According to r2SCAN, YScInN3 [Pm] has a ΔH<sub>f</sub> of -1.35 eV per atom. According to LDA, Ruddlesden–Popper potassium tetrafluoronickelate has a ΔH<sub>f</sub> of -2.67 eV per atom. At the r2SCAN level, IrNi<sub>3</sub>Si<sub>4</sub> [Pm] shows a ΔH<sub>f</sub> of -0.55 eV per atom. According to PBE, ZrHfSiGe [Pmm2] (remark: doubtful: it includes the strain energy of another functional's geometry) has a ΔH<sub>f</sub> of -0.49 eV per atom.